Calculated properties

MgMoIr2 (P4/mmm) by PET-OMat-S (machine-learned potential) -> bulk modulus 198 GPa
Sn2TiSiO6 (R3, #146) by rVV10 -> bulk modulus 47 GPa
Rb2AuCl (R3m) by PBEsol -> bulk modulus 13 GPa
AgCuAl2 (Pmm2) by PBEsol -> bulk modulus 116 GPa